Calculated properties

- orthorhombic K2PtI2Br2 (Cmmm): DFT (LDA) (remark: doubtful: it includes the strain energy of another functional's geometry) ΔE_mix vs. P4/mmm K2PtBr4 and P4/mmm K2PtI4 -3.232 meV per atom
- NbS2Br2, I on the Br site in a sheet, sublattice concentration 1/12: DFT-PBEsol calculated largest gap near E_F 1.533 eV, calculated highest occupied to lowest unoccupied eigenvalue gap 1.533 eV
- rhombohedral HgPbO3 (11-20) surface (R-3), 5.8 Å slab: hybrid DFT (HSE06) calculated band gap E_g 1.9 eV
- cubic perovskite strontium metasilicate, Nb on the Sr site, sublattice concentration 1/7: DD-r2SCANH calculated largest gap near E_F 3.209 eV, calculated highest occupied to lowest unoccupied eigenvalue gap 2.294 eV, net spin magnetic moment per cell 3 Bohr magnetons, largest local magnetic moment (spin contribution) 2.132 Bohr magnetons
- orthorhombic ZnSiN2 (Pna21), Au substituting for Si, 1 in 8: DFT-PBEsol net spin magnetic moment per cell 3 Bohr magnetons, largest local magnetic moment (spin contribution) 0.647 Bohr magnetons
- monoclinic TiSn3S4Te4 (C2): r2SCAN+SOC density of states within about 0.4 eV of the Fermi energy 0.349 states/eV per atom
- Nb3Te (Pm-3n), Mn substituting for Nb, 1 in 24: DFT-PBEsol energy of substitution 1.2 eV
- monoclinic SbSeCl (C2/m), ultrathin sheet, thickness of 4 layers: HISS electron affinity 4.7 eV
- rock-salt ScS (Fm-3m), Mn substituting for Sc, 1 in 16: DFT-PBEsol density of states within about 0.4 eV of the Fermi energy 0.519 states/eV per atom, DOS spin polarization near E_F -6.96 %, net spin magnetic moment per cell 3.964 Bohr magnetons, largest local magnetic moment (spin contribution) 3.895 Bohr magnetons
- tetragonal ordered In0.25Ga0.5Al0.25P (I-4), Si on the P site, sublattice concentration 1/16: DFT (r2SCAN) (remark: doubtful) energy of substitution 2.2 eV
- Heusler FeCo2Ga, Hg on the Ga site, sublattice concentration 1/8: PBEsol+DMFT largest long-lived d-shell local moment in the paramagnetic state 2.588 Bohr magnetons, largest instantaneous d-shell magnetic moment 2.788 Bohr magnetons
- monoclinic Mg4Zr2AgAu3Ga4 (Pm): vdW-DF3-opt2 calculated band gap E_g 0.0 eV
- CdHg2S2Se (Cmc21): r2SCAN+SOC (remark: doubtful: it includes the strain energy of another functional's geometry) E_f -0.4 eV/atom
- triclinic ordered Zn0.75Cd0.25SnAs1.5Sb0.5 (P1): PET-MAD-S 1.6+D3(BJ) (machine-learned potential) bulk modulus 55 GPa
- tetragonal ScHfTi2Sb2 (100) surface (I4mm), 3.9 Å slab: DFT (r2SCAN) density of states within about 0.2 eV of the Fermi energy 1.560 states/eV per atom
- LiCuIn2Se4 (I-42m), Cd substituting for In, 1 in 8: DFT (r2SCAN) energy of substitution 0.7 eV